Computed values

Task: estimate the PBEsol result for a perovskite BaTiO3 supercell of 8 formula units with 1 Ti replaced by In and another 1 by Nb (minimum-energy configuration among those sampled, fully optimized, Cm symmetry, a ≤ b ≤ c in pseudocubic notation) (remark: not checked against measurements).
Answer: lattice constant a 4.015 Å, lattice constant b 4.015 Å, lattice constant c 4.071 Å, volume per formula unit 65.64 Å³, mean bond angle at the anions that join octahedra 173.0 degrees and largest deviation of a cell angle from 90° 0.2 degrees

Q: What does r2SCAN+rVV10 give for rs-GaN with 37.5 cation% Zn and 12.5 cation% Mo (unstressed, disorder represented by a single Ga24Zn18Mo6N48 quasirandom cell) (remark: not checked against measurements)?
A: The lattice constant a is 4.308 Å.